Simulation summary

* I41/a BaWO4(101) on Pca21 ZrO2(100): r2SCAN+rVV10 work of separation per unit area 0.637 J/m2, shortest distance across the interface 2.19 angstrom, interface dipole -2.08 eV
* cubic TiRu(100) on a tetragonal FeF$_2$(110) substrate: r2SCAN+rVV10 (remark: this method failed a lab check: work of separation) work of separation per unit area 2.48 J/m2
* rhombohedral Ca$_2$Pt$_3$O$_8$(0001) on a rhombohedral MoS$_2$(0001) substrate: r2SCAN+rVV10 work of separation per unit area 0.513 J/m2, shortest distance across the interface 2.98 angstrom, interface dipole -1.18 eV
* interface between Ag(001) and ZnWO$_4$(010): r2SCAN+rVV10 (remark: this method failed a lab check: a work of adhesion's change between two substrates) interface separation energy 0.680 J/m2, adhesion work (no more than twice the surface energy of the metal) 0.684 J/m2, contact angle (CA) 118 °